Relaxed structures from a DFT study of these cases:
- an N dangling bond (backed by two Si) with S in place of the N near the interface of SiO2 on Si3N4
- an N dangling bond (backed by two Si) near the interface of SiO2 on Si3N4

They can include metastable forms and reference structures, such as a clean host or a free molecule. Learned potentials proposed many of the starting structures, and made any amorphous part.

A periodic cell (H10N80O75SSi97, charge -2), relaxed in r2SCAN:
263
Lattice="11.3 0 0 0 11.3 0 0.0291 0.0511 25.4063" pbc="T T T"
O 6.285 10.073 0.092
Si 6.866 8.56 0.219
N 1.766 6.428 0.316
Si 3.207 9.656 0.302
O 10.516 10.537 0.295
O 8.98 5.884 0.356
N 10.698 7.821 0.407
Si 9.632 2.193 0.648
O 4.99 5.862 0.743
N 4.182 8.289 0.781
O 11.082 2.899 0.873
N 1.671 9.201 0.881
Si 1.153 1.97 1.021
Si 6.123 4.746 1.055
N 3.772 11.068 1.058
N 8.303 3.044 1.236
Si 5.507 10.846 1.247
Si 3.467 3.805 1.315
Si 9.998 6.579 1.417
N 6.268 0.982 1.537
O 2.55 2.504 1.626
N 5.084 3.456 1.657
N 9.26 0.809 1.778
N 6.638 7.886 1.788
Si 10.629 11.073 1.866
Si 7.768 1.538 2.022
N 11.192 5.466 1.977
Si 1.514 6.093 1.952
N 0.673 0.835 2.17
N 2.711 4.952 2.312
Si 5.036 8.325 2.344
N 7.107 5.229 2.404
Si 1.315 9.107 2.597
Si 5.503 2.092 2.661
N 5.221 9.963 2.749
Si 8.03 3.833 2.755
N 10.99 9.711 2.831
N 9.154 7.062 2.907
Si 3.764 10.911 2.853
Si 7.402 6.874 2.953
H 10.264 9.022 2.996
N 1.51 7.459 3.091
N 7.064 2.484 3.346
Si 10.976 4.585 3.448
H 3.683 6.745 3.431
N 4.331 1.129 3.522
N 2.395 10.104 3.512
N 0.877 3.392 3.694
N 9.465 3.827 3.697
N 4.415 7.404 3.652
Si 0.692 1.665 3.789
Si 2.415 4.207 3.83
H 9.706 1.839 4.074
N 10.444 1.233 4.397
N 11.183 5.957 4.624
Si 9.69 6.705 4.572
N 6.836 7.338 4.56
N 3.616 3.427 4.661
N 1.952 1.1 4.813
Si 1.418 6.8 4.771
Si 3.532 1.796 4.923
N 2.437 5.505 4.867
Si 1.898 10.686 5.099
H 7.307 2.484 5.21
N 8.499 5.543 5.185
Si 5.241 7.148 5.151
Si 9.009 3.96 5.419
N 0.319 10.405 5.66
Si 10.267 0.317 5.781
N 9.271 7.81 5.841
N 7.992 2.698 5.937
Si 7.796 6.848 5.93
N 4.913 5.64 5.973
Si 3.442 4.694 6.09
H 11.038 4.689 6.217
N 1.865 7.686 6.202
N 3.083 10.161 6.26
N 8.891 10.72 6.294
N 4.149 1.536 6.509
N 10.305 4.043 6.486
N 5.062 8.26 6.521
H 5.536 10.658 6.51
Si 3.36 8.522 6.785
Si 9.274 9.118 6.907
Si 4.279 11.201 7.015
N 10.773 0.879 7.282
Si 5.801 5.281 7.418
N 7.01 6.579 7.4
Si 0.371 10.653 7.365
Si 4.331 3.013 7.48
N 2.213 5.176 7.46
Si 7.393 2.479 7.558
N 6.05 3.558 7.657
N 7.676 9.177 7.737
Si 1.835 6.789 7.759
Si 6.315 8.147 7.841
Si 7.911 10.923 7.784
N 6.737 0.907 7.992
N 10.764 9.315 7.96
Si 10.263 3.697 8.119
N 1.631 0.212 8.157
N 3.168 7.721 8.326
Si 0.534 1.483 8.441
N 8.93 2.636 8.412
N 0.594 3.151 8.365
Si 1.997 4.047 8.719
N 4.909 5.57 8.845
N 4.19 11.04 8.752
N 3.335 3.016 8.934
N 0.625 7.024 9
N 8.883 11.154 9.18
Si 0.252 8.669 9.326
Si 5.613 0.55 9.413
Si 4.289 7.028 9.442
N 5.601 8.165 9.458
Si 2.589 11.055 9.484
Si 9.386 1.457 9.567
H 5.211 4.93 9.571
S 9.739 5.008 9.702
N 1.708 9.603 9.909
N 11.053 1.24 9.976
N 1.677 4.829 10.25
Si 0.287 5.84 10.255
N 6.501 10.624 10.25
N 5.211 1.742 10.44
Si 3.674 2.293 10.512
N 2.347 1.061 10.709
Si 8.048 11.18 10.663
Si 5.873 9.171 10.823
N 10.901 8.751 10.916
N 8.428 1.588 10.962
N 3.829 6.535 11.048
H 8.778 7.132 11.157
Si 0.649 0.91 11.373
Si 2.899 5.057 11.423
Si 1.172 9.276 11.495
N 3.612 3.538 11.798
Si 9.987 7.616 11.815
N 11.199 6.346 11.901
N 4.467 9.227 11.908
O 7.016 8.764 11.961
N 8.703 10.784 12.239
Si 3.763 7.695 12.316
N 0.91 10.725 12.32
Si 9.069 1.207 12.47
N 2.048 8.101 12.469
N 10.767 1.655 12.6
O 5.634 4.785 12.947
O 2.245 5.506 12.861
Si 1.164 6.699 12.992
Si 7.423 9.984 12.996
N 6.085 11.114 13.053
Si 4.535 3.591 13.268
Si 4.602 10.304 13.297
N 9.658 8.237 13.381
O 3.25 11.175 13.547
H 10.193 9.081 13.565
O 8.046 1.681 13.674
O 5.405 2.314 13.699
N 4.677 7.106 13.762
Si 1.685 10.806 13.819
Si 6.032 6.016 13.91
O 7.487 6.804 13.924
Si 6.509 1.202 13.958
Si 0.108 1.952 14.123
O 1.201 3.136 14.19
Si 8.43 8.011 14.538
O 0.907 0.637 14.647
O 0.828 6.944 14.574
O 3.615 3.823 14.659
N 7.575 9.497 14.658
O 1.497 9.512 14.752
N 4.845 9.605 14.902
O 10.269 2.268 15.216
Si 4.527 7.976 15.242
O 6.215 5.216 15.33
Si 2.257 3.341 15.412
O 6.411 0.584 15.487
Si 1.537 8.086 15.486
Si 6.29 10.246 15.616
O 3.06 7.694 15.851
O 9.106 7.829 16.002
O 2.438 1.917 16.246
O 5.625 7.451 16.356
O 1.513 4.386 16.472
Si 6.328 6.022 16.715
Si 10.248 2.03 16.8
O 10.478 5.805 16.821
O 0.821 8.261 16.921
O 8.762 1.554 17.156
Si 9.296 6.821 17.24
O 6.18 9.993 17.237
O 0.09 0.998 17.27
Si 1.698 0.932 17.352
Si 0.196 4.691 17.403
O 7.816 6.143 17.365
O 1.973 10.608 17.495
O 10.568 3.388 17.59
O 5.474 5.161 17.749
Si 1.221 9.289 18.114
O 4.702 2.798 18.333
Si 7.984 1.798 18.538
O 7.294 3.268 18.574
Si 5.845 10.784 18.608
O 4.385 0.171 18.747
O 6.836 0.726 18.731
O 2.271 1.598 18.724
Si 5.812 3.921 18.707
O 9.69 7.518 18.668
O 11.095 9.744 18.75
O 0.582 5.149 18.894
Si 3.841 1.659 19.101
O 2.091 8.43 19.215
Si 9.989 8.86 19.54
O 9.062 1.494 19.7
O 8.566 9.588 19.765
O 6.037 9.846 19.927
O 5.729 4.599 20.167
O 3.827 6.554 20.184
Si 0.735 4.979 20.49
Si 2.504 7.47 20.475
O 3.949 2.132 20.642
O 1.841 3.812 20.688
O 1.316 6.441 20.94
Si 7.374 9.836 20.85
O 10.611 8.735 21.044
Si 4.83 5.603 21.059
Si 8.973 0.983 21.233
O 10.653 4.538 21.275
Si 3.131 3.242 21.483
O 7.669 11.318 21.494
O 10.244 0.054 21.598
O 2.893 8.438 21.723
O 5.8 6.526 21.934
O 8.951 2.403 22.019
O 3.98 4.543 21.952
O 7.281 8.69 21.993
Si 10.839 9.946 22.131
Si 10.048 3.534 22.446
O 1.12 10.245 22.356
O 2.657 2.432 22.771
O 11.288 2.638 22.945
Si 6.819 7.372 22.853
Si 2.176 9.175 22.962
O 8.099 6.446 23.244
O 10.117 9.437 23.474
Si 1.403 2.895 23.652
O 9.354 4.309 23.688
O 1.433 4.579 23.702
O 1.247 8.121 23.774
O 3.653 6.5 23.967
O 3.212 9.781 24.053
Si 8.332 5.335 24.426
N 6.105 7.728 24.359
Si 2.511 5.465 24.559
H 9.536 1.76 24.68
O 1.5 1.821 24.859
O 6.919 4.726 24.98
Si 4.693 7.107 25.096
Si 9.953 9.225 25.069
O 3.318 4.198 25.162
O 8.429 8.845 25.297
Si 1.054 7.948 25.373

A periodic cell (H10N80O75SSi97, charge +3, net moment 1 μB), relaxed in r2SCAN:
263
Lattice="11.3 0 0 0 11.3 0 0.0291 0.0511 25.4063" pbc="T T T"
O 8.458 8.868 0.02
O 6.311 10.117 0.069
Si 6.916 8.602 0.213
Si 3.218 9.656 0.25
N 1.843 6.462 0.289
O 10.58 10.577 0.278
O 8.99 5.916 0.385
N 10.747 7.856 0.413
Si 9.667 2.25 0.594
O 5.024 5.939 0.793
N 4.213 8.328 0.753
O 11.113 2.941 0.894
N 1.701 9.245 0.854
Si 1.184 2.013 0.995
Si 6.15 4.801 1.052
N 3.819 11.082 1.097
N 8.329 3.084 1.215
Si 5.57 10.939 1.184
Si 3.514 3.816 1.273
Si 10.041 6.613 1.392
N 6.297 1.037 1.589
O 2.609 2.507 1.61
N 5.121 3.508 1.703
N 9.299 0.856 1.755
N 6.663 7.984 1.846
Si 10.666 11.118 1.829
Si 1.577 6.124 1.904
Si 7.825 1.594 2.008
N 11.254 5.514 1.952
N 0.732 0.87 2.161
N 2.758 4.95 2.292
Si 5.028 8.32 2.291
N 7.131 5.274 2.415
Si 1.322 9.176 2.543
N 5.125 10.04 2.649
Si 5.566 2.171 2.701
Si 8.075 3.886 2.719
N 11.009 9.768 2.832
Si 7.448 6.904 2.939
N 9.193 7.064 2.934
H 10.293 9.051 2.909
Si 3.721 11.08 2.897
N 1.535 7.535 3.037
N 7.134 2.534 3.365
Si 11.03 4.613 3.383
H 3.622 6.936 3.516
N 2.394 10.184 3.5
N 4.346 1.267 3.62
N 9.52 3.878 3.637
N 0.928 3.419 3.677
N 4.465 7.471 3.679
Si 0.741 1.692 3.759
H 9.727 1.709 3.845
Si 2.429 4.249 3.808
N 10.477 1.23 4.314
N 11.233 5.966 4.613
Si 9.736 6.691 4.576
N 6.899 7.246 4.612
N 2.488 5.683 4.692
Si 1.382 6.909 4.675
N 1.978 1.144 4.869
N 3.459 3.528 4.981
Si 3.536 1.869 5.092
H 7.513 2.403 5.146
Si 5.296 7.14 5.146
Si 1.893 10.72 5.09
N 8.641 5.484 5.331
Si 9.189 3.904 5.364
Si 10.261 0.251 5.633
N 0.338 10.426 5.689
N 8.173 2.635 5.903
N 9.321 7.783 5.863
Si 3.304 4.978 5.955
Si 7.878 6.793 5.982
N 4.871 5.665 6.067
H 11.298 4.481 6.231
N 1.851 7.702 6.174
N 3.1 10.148 6.209
H 5.611 10.657 6.233
N 10.594 3.759 6.294
N 8.937 10.655 6.258
N 5.075 8.237 6.55
N 4.225 1.53 6.651
Si 3.332 8.522 6.76
Si 9.35 9.082 6.911
Si 4.37 11.117 6.869
N 10.734 0.985 7.112
N 2.177 5.145 7.314
N 7.035 6.576 7.429
Si 0.314 10.816 7.393
Si 7.557 2.473 7.487
Si 10.663 2.623 7.508
Si 5.854 5.276 7.462
N 6.171 3.556 7.596
Si 1.777 6.787 7.702
N 6.849 0.86 7.846
N 7.747 9.173 7.786
Si 8.046 10.907 7.762
Si 6.394 8.143 7.915
Si 4.758 2.584 8.021
N 10.781 9.403 7.978
N 1.612 0.15 8.217
N 3.169 7.651 8.277
N 9.108 2.641 8.388
N 0.771 2.879 8.461
Si 1.982 4.067 8.623
N 4.334 10.779 8.577
N 3.419 3.258 8.84
N 4.958 5.566 8.861
N 0.534 6.981 8.911
Si 5.72 0.373 9.162
N 8.898 11.233 9.235
Si 1.181 1.431 9.283
Si 0.273 8.666 9.303
Si 2.749 10.846 9.337
Si 4.31 7.02 9.447
N 5.615 8.171 9.479
N 5.2 1.883 9.612
H 5.278 4.992 9.634
Si 9.401 1.541 9.671
N 1.82 9.491 9.903
S 9.687 4.769 9.976
N 1.683 4.863 10.13
N 11.05 1.18 10.225
Si 0.223 5.782 10.213
N 2.57 1.073 10.306
Si 3.723 2.386 10.338
N 6.457 10.675 10.286
Si 8.007 11.242 10.696
N 10.945 8.788 10.898
Si 5.854 9.173 10.868
N 8.336 1.677 10.987
N 3.83 6.517 11.02
H 8.793 7.221 11.031
Si 2.898 5.042 11.336
Si 1.236 9.223 11.49
N 3.665 3.505 11.675
Si 11.239 0.602 11.775
N 11.178 6.368 11.833
Si 9.969 7.656 11.782
O 7.032 8.803 11.948
N 4.439 9.199 11.906
Si 3.771 7.644 12.331
N 8.598 10.892 12.291
N 0.905 10.685 12.356
N 2.053 8.046 12.462
Si 8.757 1.33 12.602
O 2.193 5.423 12.758
N 10.438 1.603 12.861
O 5.577 4.708 12.965
Si 1.144 6.643 12.971
Si 7.368 9.98 13.063
N 6.003 11.09 13.065
Si 4.43 3.575 13.29
N 9.584 8.255 13.337
Si 4.542 10.242 13.348
O 3.183 11.128 13.537
O 5.142 2.191 13.655
N 4.649 7.045 13.74
H 10.24 8.954 13.672
O 7.758 1.804 13.762
Si 6.013 5.954 13.918
O 7.442 6.776 13.856
Si 1.646 10.773 13.923
Si 6.283 1.161 14.058
O 1.126 3.059 14.179
Si 11.282 1.942 14.302
O 0.78 6.887 14.533
Si 8.377 7.959 14.533
O 3.486 3.838 14.621
O 0.758 0.564 14.672
O 1.453 9.428 14.741
N 7.504 9.456 14.69
N 4.774 9.531 14.915
Si 4.473 7.892 15.247
O 6.215 5.171 15.327
O 10.209 2.358 15.388
Si 2.165 3.303 15.437
O 6.241 0.511 15.544
Si 1.484 8.002 15.507
Si 6.201 10.163 15.697
O 3.005 7.579 15.815
O 9.098 7.75 15.954
O 2.368 1.862 16.219
O 5.6 7.4 16.321
O 1.417 4.33 16.482
Si 6.301 5.974 16.73
O 10.427 5.751 16.857
O 0.787 8.215 16.928
Si 10.2 2.034 16.973
O 8.713 1.518 17.222
O 0.057 0.976 17.315
Si 9.261 6.794 17.255
O 6.097 9.919 17.297
Si 1.663 0.902 17.393
O 7.775 6.134 17.373
Si 0.149 4.67 17.487
O 1.942 10.578 17.464
O 5.414 5.126 17.732
O 10.547 3.366 17.788
Si 1.196 9.266 18.119
O 4.659 2.769 18.32
Si 7.909 1.777 18.591
O 7.235 3.248 18.579
O 6.776 0.685 18.749
O 2.245 1.589 18.736
Si 5.757 3.899 18.713
O 9.643 7.54 18.653
O 11.073 9.738 18.734
Si 5.783 10.745 18.671
O 4.326 0.134 18.784
O 0.606 5.207 18.926
Si 3.816 1.64 19.12
O 2.082 8.421 19.206
Si 9.956 8.876 19.535
O 8.995 1.51 19.748
O 8.544 9.619 19.774
O 6.003 9.823 19.99
O 5.697 4.599 20.162
O 3.85 6.586 20.206
Si 0.749 5.012 20.525
Si 2.518 7.489 20.479
O 3.951 2.141 20.647
O 1.839 3.828 20.718
Si 7.364 9.856 20.875
O 1.345 6.465 20.991
O 10.598 8.76 21.036
Si 4.837 5.615 21.071
Si 8.934 1.005 21.278
O 10.663 4.571 21.311
Si 3.147 3.259 21.483
O 7.641 11.329 21.543
O 10.215 0.083 21.633
O 2.918 8.496 21.703
O 3.98 4.566 21.978
O 5.828 6.511 21.967
O 7.313 8.704 22.021
O 8.939 2.428 22.067
Si 10.825 9.971 22.114
O 1.104 10.288 22.361
Si 10.052 3.551 22.453
O 2.687 2.44 22.779
Si 6.863 7.376 22.836
Si 2.19 9.236 22.918
O 11.288 2.647 22.961
O 8.145 6.468 23.262
O 10.121 9.434 23.473
Si 1.416 2.897 23.621
O 9.391 4.31 23.745
O 1.46 4.579 23.735
O 1.3 8.159 23.759
O 3.713 6.526 23.948
O 3.233 9.852 24.035
Si 8.367 5.355 24.426
N 6.173 7.747 24.381
Si 2.571 5.476 24.512
H 9.581 1.785 24.644
O 1.526 1.834 24.855
O 6.937 4.769 24.999
O 3.419 4.236 25.137
Si 4.746 7.124 25.064
Si 9.996 9.264 25.057
Si 1.091 7.965 25.335

A periodic cell (H10N80O75SSi97, charge +4), relaxed in r2SCAN:
263
Lattice="11.3 0 0 0 11.3 0 0.0291 0.0511 25.4063" pbc="T T T"
O 8.47 8.887 0.023
O 6.311 10.137 0.114
Si 6.926 8.633 0.225
Si 3.241 9.744 0.244
N 1.86 6.476 0.287
O 10.6 10.587 0.282
O 9 5.926 0.393
N 10.764 7.876 0.414
Si 9.671 2.267 0.615
O 5.028 5.96 0.817
N 4.214 8.374 0.768
O 11.114 2.958 0.92
N 1.732 9.257 0.864
Si 1.191 2.03 1.007
Si 6.149 4.815 1.073
N 3.805 11.146 1.088
N 8.331 3.085 1.248
Si 5.544 10.933 1.243
Si 3.528 3.824 1.277
Si 10.052 6.632 1.387
N 6.299 1.04 1.622
O 2.605 2.535 1.629
N 5.132 3.518 1.729
N 9.311 0.862 1.787
N 6.668 7.992 1.844
Si 10.682 11.13 1.827
Si 1.596 6.142 1.9
Si 7.823 1.592 2.035
N 11.269 5.538 1.954
N 0.729 0.891 2.18
N 2.777 4.971 2.292
Si 5.049 8.395 2.336
N 7.138 5.28 2.435
Si 1.346 9.195 2.555
Si 5.572 2.175 2.73
Si 8.076 3.89 2.748
N 5.19 10.055 2.747
N 11.026 9.783 2.839
Si 7.452 6.912 2.938
N 9.199 7.077 2.937
H 10.309 9.065 2.911
Si 3.762 11.061 2.886
N 1.546 7.553 3.032
N 7.149 2.535 3.413
Si 11.045 4.636 3.38
H 3.72 6.837 3.47
N 2.397 10.209 3.515
N 4.342 1.277 3.633
H 9.74 1.56 3.728
N 0.939 3.444 3.681
N 9.533 3.908 3.655
N 4.468 7.484 3.683
Si 0.749 1.72 3.767
Si 2.443 4.263 3.802
N 10.483 1.293 4.354
N 11.246 5.993 4.611
Si 9.749 6.717 4.574
N 6.912 7.244 4.617
N 2.498 5.696 4.689
Si 1.401 6.928 4.664
N 1.976 1.173 4.892
N 3.475 3.544 4.976
Si 3.549 1.885 5.087
Si 1.898 10.751 5.103
H 7.635 2.362 5.207
Si 5.301 7.177 5.151
Si 9.255 3.93 5.38
N 8.678 5.499 5.373
Si 10.263 0.292 5.654
N 0.34 10.481 5.724
Si 3.331 4.994 5.938
N 9.32 7.81 5.86
N 8.264 2.658 5.981
Si 7.887 6.812 5.987
N 4.891 5.681 6.051
H 0.063 4.534 6.22
N 1.854 7.719 6.167
N 3.102 10.169 6.22
H 5.641 10.716 6.243
N 8.94 10.681 6.247
N 10.674 3.799 6.298
N 5.076 8.268 6.551
N 4.232 1.556 6.666
Si 3.342 8.534 6.76
Si 9.332 9.106 6.904
Si 4.38 11.135 6.861
N 10.671 1.021 7.177
N 2.206 5.154 7.305
N 7.041 6.617 7.432
Si 0.29 10.834 7.425
Si 7.515 2.542 7.492
Si 10.794 2.66 7.495
Si 5.855 5.331 7.452
N 6.173 3.603 7.603
Si 1.766 6.791 7.68
Si 8.069 10.951 7.747
N 7.737 9.223 7.792
N 6.896 0.932 7.859
Si 6.368 8.187 7.89
Si 4.773 2.595 8.028
N 10.76 9.41 7.984
N 1.606 0.142 8.236
N 3.133 7.672 8.286
N 0.874 2.86 8.448
N 9.323 2.918 8.591
Si 2.043 4.077 8.607
N 4.351 10.793 8.572
N 4.954 5.595 8.847
N 3.473 3.288 8.872
N 0.475 6.934 8.871
N 8.923 0.018 9.218
Si 5.732 0.386 9.167
Si 1.233 1.426 9.31
Si 0.252 8.633 9.284
Si 2.762 10.825 9.333
Si 4.286 7.036 9.438
N 5.589 8.192 9.464
N 5.235 1.897 9.62
H 5.257 5.009 9.617
Si 9.488 1.569 9.741
S 9.479 4.46 9.696
N 1.8 9.475 9.893
N 1.661 4.828 10.111
Si 0.182 5.688 10.125
N 2.62 1.054 10.306
N 11.115 1.21 10.276
N 6.481 10.677 10.268
Si 3.755 2.383 10.355
Si 8.02 11.268 10.691
H 8.771 7.175 10.895
N 10.925 8.75 10.879
Si 5.84 9.175 10.855
N 8.374 1.689 11.012
N 3.803 6.493 11.002
Si 2.876 5.018 11.33
Si 1.208 9.196 11.479
N 3.648 3.489 11.686
N 11.091 6.269 11.728
Si 9.919 7.601 11.707
Si 11.263 0.601 11.819
O 7.015 8.789 11.927
N 4.412 9.181 11.892
Si 3.738 7.619 12.313
N 8.585 10.881 12.286
N 2.002 7.988 12.415
N 0.903 10.654 12.358
Si 8.76 1.311 12.635
O 2.129 5.379 12.731
N 10.437 1.579 12.899
Si 1.067 6.589 12.906
O 5.564 4.677 12.957
Si 7.351 9.959 13.048
N 5.984 11.065 13.053
Si 4.414 3.553 13.305
N 9.543 8.196 13.266
Si 4.525 10.216 13.341
H 10.201 8.909 13.567
O 3.17 11.1 13.551
O 5.123 2.163 13.654
N 4.63 7.021 13.714
O 7.74 1.775 13.777
O 7.42 6.744 13.822
Si 5.996 5.924 13.905
Si 1.635 10.737 13.936
Si 6.262 1.132 14.061
O 1.134 3.026 14.187
Si 11.287 1.919 14.34
O 0.704 6.855 14.467
Si 8.363 7.915 14.502
O 3.478 3.829 14.631
O 0.751 0.526 14.687
O 1.433 9.371 14.708
N 7.484 9.414 14.67
N 4.761 9.486 14.901
Si 4.435 7.846 15.234
O 6.193 5.154 15.318
O 10.215 2.353 15.413
O 6.218 0.467 15.538
Si 2.16 3.287 15.456
Si 1.433 7.942 15.468
Si 6.187 10.121 15.701
O 2.957 7.508 15.753
O 9.104 7.706 15.909
O 2.357 1.845 16.231
O 5.559 7.371 16.311
O 1.407 4.32 16.486
Si 6.277 5.953 16.726
O 10.409 5.722 16.859
O 0.768 8.178 16.901
Si 10.197 2.02 17
O 8.702 1.516 17.223
Si 9.248 6.777 17.241
O 0.046 0.95 17.324
O 6.075 9.884 17.296
Si 1.653 0.874 17.403
O 7.753 6.134 17.352
O 1.931 10.547 17.438
Si 0.142 4.657 17.502
O 5.394 5.105 17.727
O 10.557 3.346 17.818
Si 1.184 9.234 18.095
O 4.634 2.756 18.328
Si 7.89 1.767 18.589
O 7.211 3.234 18.578
O 9.62 7.537 18.631
O 6.769 0.661 18.726
O 2.229 1.554 18.749
Si 5.734 3.885 18.72
O 11.063 9.714 18.707
Si 5.77 10.726 18.671
O 4.316 0.118 18.785
O 0.601 5.213 18.932
Si 3.801 1.621 19.131
O 2.071 8.395 19.185
Si 9.944 8.867 19.523
O 8.976 1.51 19.747
O 8.535 9.612 19.772
O 5.996 9.812 19.992
O 5.685 4.598 20.163
O 3.847 6.585 20.21
Si 0.746 5.013 20.531
Si 2.513 7.487 20.475
O 3.939 2.13 20.655
O 1.833 3.826 20.721
Si 7.358 9.856 20.874
O 1.343 6.465 20.999
O 10.595 8.763 21.024
Si 4.83 5.613 21.077
Si 8.925 1.007 21.278
O 10.658 4.574 21.318
Si 3.139 3.255 21.488
O 7.633 11.329 21.54
O 10.21 0.087 21.623
O 2.913 8.507 21.69
O 3.972 4.564 21.984
O 5.82 6.509 21.98
O 7.304 8.71 22.028
O 8.935 2.428 22.07
Si 10.826 9.977 22.098
O 1.103 10.298 22.346
Si 10.044 3.555 22.457
O 2.677 2.441 22.786
Si 6.849 7.387 22.84
Si 2.198 9.257 22.906
O 11.278 2.659 22.982
O 8.13 6.489 23.29
O 10.13 9.446 23.468
Si 1.411 2.904 23.628
O 9.376 4.318 23.746
O 1.468 4.586 23.75
O 1.31 8.182 23.758
O 3.729 6.541 23.962
O 3.236 9.878 24.025
Si 8.362 5.364 24.438
N 6.17 7.77 24.4
Si 2.59 5.48 24.51
H 9.58 1.79 24.67
O 1.519 1.848 24.869
O 6.94 4.779 25.025
Si 10.007 9.276 25.048
O 3.442 4.246 25.142
Si 4.741 7.146 25.093
Si 1.111 7.976 25.329
